* orthorhombic Ca$_{5}$Zn$_{2}$N (#62): r²SCAN volume 26.2 A^3/atom
* orthorhombic TiNb$_{6}$Rh (#65): r²SCAN average QTAIM atomic volume of Ti 11.6 Å³, average QTAIM atomic volume of Nb 17.4 Å³, average QTAIM atomic volume of Rh 21.3 Å³
* tetragonal MnFe$_{3}$Al$_{4}$ (#123): r²SCAN N_3d(E$_{F}$) of Mn in states/(eV·Mn atom) 0.67, N_3d(E$_{F}$) of Fe in states/(eV·Fe atom) 0.51, N_3p(E$_{F}$) of Al in states/(eV·Al atom) 0.17
* monoclinic CsCO$_{3}$ (#14): r²SCAN main component V$_{zz}$ of the EFG tensor at Cs 5.71 ×10²¹ V/m², EFG asymmetry parameter η at the Cs site 0.77, magnitude of e²qQ/h at the Cs site 0.474 MHz, highest NQR transition frequency for Cs 0.095 MHz, main component V$_{zz}$ of the EFG tensor at C -3.02 ×10²¹ V/m², EFG asymmetry parameter η at the C site 0.48
* rhombohedral Ti$_{3}$Rh$_{4}$In (#166): r²SCAN CIELAB lightness 73, CIELAB a* (+ red, − green) 1, CIE 1976 b* coordinate -4, C* 4
* cubic ScMgPtGa (#216): r²SCAN ε″ (interband, 3 eV) 13, ε″ (interband, 5 eV) 8.5
* monoclinic Pd$_{5}$B$_{2}$ (#15): r²SCAN ε″ (interband, 3 eV) 11, ε″ (interband, 5 eV) 6.9
* Y2Rh12Ge7 (P-6): r²SCAN worst-axis ρ$_{0λ}$ 57.7 ×10⁻¹⁶ Ω m²
* monoclinic Ba$_{4}$Sr$_{2}$Ca$_{3}$ (#12): r²SCAN elastic stiffness C11 24.9 GPa, elastic stiffness C12 10.3 GPa, elastic stiffness C13 -1.9 GPa, elastic stiffness C22 16.8 GPa, elastic stiffness C23 8.0 GPa, elastic stiffness C33 22.5 GPa
* C3H10Br3NSn (P21): r²SCAN+rVV10 hole mass along the b-axis 0.46 mₑ, hole effective mass perpendicular to the bc plane 0.66 mₑ, m$_{h}$* (∥ c) 1.1 mₑ
* monoclinic Ag$_{2}$F$_{3}$ (#15): r²SCAN shifted to the HSE06 gap RI (long-wavelength limit) 2.17, ion-clamped dielectric constant 4.72, refractive index at a wavelength of 589 nm 2.75, birefringence in the long-wavelength limit 0.438, birefringence at a wavelength of 589 nm 0.929, lowest photon energy with direct absorption coefficient α$_{dir}$ ≥ 1 μm⁻¹ 2.35 eV
* Pr2Zn5Pb (Cmcm): r²SCAN worst-axis ρ$_{0λ}$ 60.6 ×10⁻¹⁶ Ω m²
* hexagonal Y$_{3}$Rh$_{2}$In$_{3}$ (#189): r²SCAN bare conduction-electron plasma energy E$_{p}$ 3.93 eV, minimum unscreened plasma energy over polarizations 3.31 eV, ħω of the lowest plasmon 12.91 eV, −ε$_{1}$/ε$_{2}$ at 633 nm 0.44, solar absorptance at zero transmittance 37 %, T$_{lum}$ (film thickness 10 nm) 32 %
* monoclinic NaCaF$_{4}$ (#12): r²SCAN formation enthalpy -3.07 eV per atom
* monoclinic Pd$_{2}$Ag$_{3}$Au$_{4}$ (#12): r²SCAN ε″ (interband, 3 eV) 8.5, ε″ (interband, 5 eV) 4.7
* A15 W$_{3}$Si (#223): r²SCAN N(E$_{F}$) with SOC 0.39 per eV per atom, atomization energy per atom with SOC 6.89 eV per atom
* monoclinic C$_{12}$H$_{10}$Cl$_{2}$N$_{4}$Zn (#15): r²SCAN+rVV10 volume 11.2 A^3/atom
* tetragonal HfCoIn$_{5}$ (#123): r²SCAN average QTAIM atomic volume of Hf 17.5 Å³, average QTAIM atomic volume of Co 15.1 Å³, average QTAIM atomic volume of In 22.4 Å³
* monoclinic Zn$_{2}$GaAl$_{6}$ (#12): r²SCAN Ga–Al nearest-neighbor distance 2.62 Å, Zn–Al nearest-neighbor distance 2.67 Å
* cubic VWMoCr (#216): r²SCAN bare conduction-electron plasma energy E$_{p}$ 5.83 eV, ħω of the lowest plasmon 10.88 eV, solar absorptance at zero transmittance 38 %, T$_{lum}$ (film thickness 10 nm) 14 %, mean imaginary dielectric constant ε₂ due to interband transitions at wavelengths of 800 to 2500 nm 35
* monoclinic Ca$_{4}$Nb$_{2}$O$_{9}$ (#14): r²SCAN density-of-states mass of conduction electrons 2.1 mₑ, effective density of states for electrons at T = 300 K 7.9e+19 per cm³, energy separation between the two lowest conduction bands 0.00 eV, hole effective mass 21 mₑ, effective hole mass for density of states calculations 16 mₑ, effective density of states for holes at T = 300 K 1.6e+21 per cm³
* orthorhombic BaAg$_{2}$CrS$_{4}$ (#23): r²SCAN shifted to the HSE06 gap RI (long-wavelength limit) 2.96, ion-clamped dielectric constant 8.77, refractive index at a wavelength of 589 nm 2.72, birefringence in the long-wavelength limit 0.278, birefringence at a wavelength of 589 nm 0.252, lowest photon energy with direct absorption coefficient α$_{dir}$ ≥ 1 μm⁻¹ 0.83 eV
* monoclinic TlVO$_{2}$(SO$_{4}$)·3H$_{2}$O (#4): r²SCAN main component V$_{zz}$ of the EFG tensor at Tl -4.53 ×10²¹ V/m², EFG asymmetry parameter η at the Tl site 0.92, main component V$_{zz}$ of the EFG tensor at V -7.37 ×10²¹ V/m², EFG asymmetry parameter η at the V site 0.97, magnitude of e²qQ/h at the V site 9.27 MHz, highest NQR transition frequency for V 1.79 MHz
* tetragonal Dy$_{5}$Au$_{2}$Bi (#140): r²SCAN n(Dy 5d) per atom summed over filled states 2.1, occupied Dy 5d band centre relative to E$_{F}$ -1.87 eV, n(Au 5d) per atom summed over filled states 9.5, occupied Au 5d band centre relative to E$_{F}$ -5.20 eV, n(Bi 6s) per atom summed over filled states 1.6, occupied Bi 6s band centre relative to E$_{F}$ -11.32 eV
* tetragonal AgCuZnGeTe$_{4}$ (#82): r²SCAN+rVV10 N_5p(E$_{F}$) of Te in states/(eV·Te atom) 0.054
* Prussian blue analogue K$_{2}$NiFe(CN)$_{6}$: r²SCAN n(K 3p) per atom summed over filled states 6.0, mean energy of the filled potassium 3p states measured from the valence band edge -13.85 eV, n(Ni 3d) per atom summed over filled states 8.2, mean energy of the filled nickel 3d states measured from the valence band edge -1.82 eV, n(Fe 3d) per atom summed over filled states 6.8, mean energy of the filled iron 3d states measured from the valence band edge -1.50 eV
* tetragonal Rb$_{2}$TlCd$_{2}$Br$_{7}$ (#139): r²SCAN+rVV10 volume 33.8 A^3/atom
* YHf2Ir3 (P4/mmm): r²SCAN N(E$_{F}$) with SOC 0.67 per eV per atom, atomization energy per atom with SOC 6.85 eV per atom
* monoclinic KCuCoCl$_{5}$ (#15): r²SCAN+U+rVV10 paramagnetic Curie temperature θ$_{p}$ -29 K
* cubic Fr$_{3}$AlF$_{6}$ (#225): r²SCAN main component V$_{zz}$ of the EFG tensor at Al 0.00 ×10²¹ V/m², main component V$_{zz}$ of the EFG tensor at F 5.33 ×10²¹ V/m², EFG asymmetry parameter η at the F site 0.00
* hexagonal TiRhGe (#189): r²SCAN position of the reflectivity dip 570 nm, reflectance at the local minimum of the reflection spectrum 50 %
* orthorhombic FeGeOS (#29): r²SCAN density-of-states mass of conduction electrons 9.7 mₑ, effective density of states for electrons at T = 300 K 7.6e+20 per cm³, energy separation to the next conduction band of the same spin 0.00 eV, hole effective mass 16 mₑ, effective hole mass for density of states calculations 7.7 mₑ, effective density of states for holes at T = 300 K 5.4e+20 per cm³